Calculations on the (10-10) face of Pt2Nb3Ta3 (R32) (film 4.2 angstroms in thickness) with PET-OMAD-S (machine-learned potential) yield a γ_surf of 2.7 J m-2. Calculations on the (10-10) surface of CaPt2In (P63/mmc) (3.9 Å film) with SevenNet-0 (machine-learned potential) yield a γ_surf of 1.0 J m-2. With PBEsol, we obtain for the (100) surface of W3Mo (P4/nmm) (9.4 Å film) a γ_surf of 4.1 J m-2. Calculations on the (110) face of Al3Mn4Ta (P4/mmm) (film 10.6 angstroms in thickness) with HISS (remark: doubtful: it includes the strain energy of another functional's geometry) yield a γ_surf of 1.7 J m-2. With r²SCAN+D3(BJ)-ATM, we obtain for the (100) face of Zn3Zr2 (P4/mbm) (film 12.9 angstroms in thickness) a γ_surf of 2.1 J m-2. Calculations on the (10-11) surface of Sc4S (R-3m) (11.7 Å film) with r²SCAN-L (remark: doubtful: it includes the strain energy of another functional's geometry) yield a γ_surf of 1.1 J m-2. With HSE06, we obtain for the (110) face of GaCuZr (F-43m) (film 8.4 angstroms in thickness) (remark: doubtful: it includes the strain energy of another functional's geometry) a γ_surf of 2.1 J m-2. Calculations on the (110) surface of Y8IrZn2 (C2/m) (14.5 Å film) with PBEsol yield a γ_surf of 1.1 J m-2. Calculations on the (001) face of rhodium (film 5.7 angstroms in thickness) with LDA (remark: doubtful: it includes the strain energy of another functional's geometry) yield a γ_surf of 3.0 J m-2. With SG4, we obtain for the (101) face of AgLaF4 (P4/mmm) (film 13.2 angstroms in thickness) (remark: doubtful: it includes the strain energy of another functional's geometry) a γ_surf of 0.3 J m-2. With HSE06, we obtain for the (100) face of Zn3Sr (C2/m) (film 10.6 angstroms in thickness) (remark: doubtful: it includes the strain energy of another functional's geometry) a γ_surf of 0.7 J m-2. Calculations on the (11-20) surface of LaCu2P2 (P-3m1) (7.9 Å film) with r²SCAN+rVV10 yield a γ_surf of 1.1 J m-2. With r2SCAN, we obtain for the (010) surface of UReB4 (Cmmm) (4.6 Å film) a γ_surf of 2.8 J m-2. Calculations on the (11-20) surface of YZrCu2Ga2 (P-6m2) (4.2 Å film) with optB88-vdW (remark: doubtful: it includes the strain energy of another functional's geometry) yield a γ_surf of 1.7 J m-2. Calculations on the (001) face of dicobalt germanide (P4/nmm) (film 11.7 angstroms in thickness) with r²SCAN+rVV10 yield a γ_surf of 1.4 J m-2. Calculations on the (010) face of AlScY2O6 (P2_1/c) (film 11.1 angstroms in thickness) with WC (remark: doubtful: it includes the strain energy of another functional's geometry) yield a γ_surf of 1.5 J m-2. Calculations on the (11-20) face of Zn2CdSe2Te (P3m1) (film 8.4 angstroms in thickness) with HISS+SOC (remark: doubtful: it includes the strain energy of another functional's geometry) yield a γ_surf of 0.3 J m-2. With r2SCAN, we obtain for the (100) face of SnNiBaGe2 (I4mm) (film 4.6 angstroms in thickness) a γ_surf of 0.7 J m-2. With HSE06, we obtain for the (110) face of GaInLaCa (F-43m) (film 10.7 angstroms in thickness) (remark: doubtful: it includes the strain energy of another functional's geometry) a γ_surf of 0.7 J m-2. Calculations on the (110) face of SnCuRhMg (F-43m) (film 4.4 angstroms in thickness) with PBEsol yield a γ_surf of 1.0 J m-2. With PBEsol, we obtain for the (100) face of SnPb4Se2Te3 (Imm2) (film 8.9 angstroms in thickness) a γ_surf of 0.3 J m-2. With r2SCAN, we obtain for the (10-11) face of Al6CuLa2Si4 (R-3m) (film 10.8 angstroms in thickness) a γ_surf of 1.2 J m-2. With optB88-vdW, we obtain for the (10-10) face of Zn2Au2MgBa (P-3m1) (film 7.8 angstroms in thickness) (remark: doubtful: it includes the strain energy of another functional's geometry) a γ_surf of 1.2 J m-2. Calculations on the (100) face of potassium trifluoroargentate(II) (Pnma) (film 9.2 angstroms in thickness) with AM05 (remark: doubtful: it includes the strain energy of another functional's geometry) yield a γ_surf of 0.2 J m-2.